* Ga diffusion in the fcc Al matrix, away from grain boundaries: RPBE (remark: the same calculation in r2SCAN missed its lab check) energy of Ga in the substitutional position above its ground-state configuration there 0.00 eV, energy of the Ga_Al–V_Al pair relative to the most stable Ga state there 0.56 eV
* Ga diffusion in the fcc Au matrix, away from grain boundaries: DFT (PBEsol) (remark: the same calculation in r2SCAN missed its lab check) energy of Ga in the substitutional position above its ground-state configuration there 0.00 eV, energy of the Ga_Au–V_Au pair relative to the most stable Ga state there 0.52 eV